O vacancy with added 2 H near the interface of orthorhombic Hf0.5Zr0.5O2(100) on amorphous SiO2, 0.3 Å deep in the o-phase Hf0.5Zr0.5O2, relative to interface 1 | DFT-r2SCAN (remark: one site in one model; shallow levels aren't counted; the passivant doesn't stay bonded at the defect) | most stable charge state for EF at the valence band maximum of orthorhombic Hf0.5Zr0.5O2: 4 e | favoured charge state with the Fermi level at the conduction band edge of orthorhombic Hf0.5Zr0.5O2: -2 e